Computed values

| Compound | Symmetry | Functional | Remark | Result |
|---|---|---|---|---|
| Sc2YN3 | Immm | revPBE | doubtful: the gap is so narrow that the bands may be crossed or inverted | calculated smallest direct gap 0.621 eV |
| CuAlSb4O12 | P2/m | SevenNet-l3i5 (machine-learned potential) | - | lowest optical phonon at the zone centre (negative if imaginary) 69.98 cm⁻¹ |
| Cu6AlSn | Pmm2 | vdW-DF-cx | - | formation energy -0.08 eV per atom |
| rhombohedral Ag5As | R32, rhombohedral | SevenNet-l3i5 (machine-learned potential) | - | formation energy 0.06 eV per atom |